DFT results

| Compound | Space group | Theory | Remark | Energy of mixing from SrAlSiH and SrGaSiH in the P3m1 structure [meV/atom] |
|---|---|---|---|---|
| Al1 Ga3 H4 Si4 Sr4 | P3m1, No. 156 | revPBE | doubtful: it includes the strain energy of another functional's geometry | 0.734 |